Computed values

the gas-phase dissociative electron attachment e⁻ + Me2O → CH2OMe + H⁻, parent molecule: dimethyl ether by B2GP-PLYP-D3(BJ)//ωB97X-D3(BJ) (remark: not checked against measurements) → thermodynamic threshold (T = 0 K) 3.48 eV
the gas-phase dissociative ionization e⁻ + Si2Me6 → SiMe2(SiMe3)⁺ + CH3 + 2 e⁻ by B2GP-PLYP-D3(BJ)//ωB97X-D3(BJ) (remark: not checked against measurements) → thermodynamic threshold (T = 0 K) 9.69 eV
dissociative ionization of gaseous TiCl₄(PH₃) by electron impact to give TiCl₄ + PH₃⁺ + 2 e⁻ by ωB97M-V//ωB97X-D3(BJ) (remark: not checked against measurements) → thermodynamic threshold (T = 0 K) 9.96 eV
dissociative ionization of gaseous MnO(OH)₂ by electron impact to give MnO(OH) + OH⁺ + 2 e⁻ by PBE0-D3(BJ)//ωB97X-D3(BJ) (remark: not checked against measurements) → thermodynamic threshold (T = 0 K) 16.10 eV
dissociative electron attachment to gas-phase SnF₄(CO) producing SnF₄⁻ and CO by B2GP-PLYP-D3(BJ)//ωB97X-D3(BJ) (remark: not checked against measurements) → thermodynamic threshold (T = 0 K) -2.20 eV
fragmentation of gaseous NiCl(NH₂) into NiCl and NH₂⁻ upon electron capture by r2SCAN-D4//ωB97X-D3(BJ) (remark: not checked against measurements) → thermodynamic threshold (T = 0 K) 2.90 eV
gas-phase ion-pair formation e⁻ + Zn(OEt)2 → Zn(OEt)⁻ + OEt⁺ (rearranged) + e⁻ by r2SCAN-D4//ωB97X-D3(BJ) (remark: not checked against measurements) → thermodynamic threshold (T = 0 K) 8.18 eV
gas-phase ion-pair formation e⁻ + SnMe3(NHMe) → SnMe3⁻ + NHMe⁺ (rearranged) + e⁻ by PBE0-D3(BJ)//ωB97X-D3(BJ) (remark: not checked against measurements) → thermodynamic threshold (T = 0 K) 7.45 eV
gas-phase dissociative ionization e⁻ + Mo(NtBu)F → MoF⁺ + NtBu + 2 e⁻ by ωB97M-V//ωB97X-D3(BJ) (remark: not checked against measurements) → thermodynamic threshold (T = 0 K) 12.53 eV
gas-phase dissociative electron attachment e⁻ + MoCl3(OtBu) → MoCl3 + OtBu⁻ by r2SCAN-D4//ωB97X-D3(BJ) (remark: not checked against measurements) → thermodynamic threshold (T = 0 K) 1.85 eV
the gas-phase ion-pair formation e⁻ + InF2 → InF⁺ + F⁻ + e⁻ by PBE0-D3(BJ)//ωB97X-D3(BJ) (remark: not checked against measurements) → thermodynamic threshold (T = 0 K) 9.22 eV
gas-phase dissociative ionization e⁻ + TiCpCl2 → TiCpCl + Cl⁺ + 2 e⁻ by CCSD(T)//ωB97X-D3(BJ) (remark: not checked against measurements) → thermodynamic threshold (T = 0 K) 17.46 eV
the gas-phase ion-pair formation e⁻ + In(NH2)3 → In(NH2)2⁺ + NH2⁻ + e⁻ by ωB97M-V//ωB97X-D3(BJ) (remark: not checked against measurements) → thermodynamic threshold (T = 0 K) 9.04 eV
the gas-phase ion-pair formation e⁻ + InF2Br → InF2⁺ + Br⁻ + e⁻ by r2SCAN-D4//ωB97X-D3(BJ) (remark: not checked against measurements) → thermodynamic threshold (T = 0 K) 8.86 eV
gas-phase dissociative ionization e⁻ + Rh(CO)(CNMe) → Rh(CNMe)⁺ + CO + 2 e⁻, CNMe: methyl isocyanide by B2GP-PLYP-D3(BJ)//ωB97X-D3(BJ) (remark: not checked against measurements) → thermodynamic threshold (T = 0 K) 8.63 eV
the gas-phase dissociative ionization e⁻ + MoCpH2 → MoH2 + Cp⁺ + 2 e⁻ by CCSD(T)//ωB97X-D3(BJ) (remark: not checked against measurements) → thermodynamic threshold (T = 0 K) 11.99 eV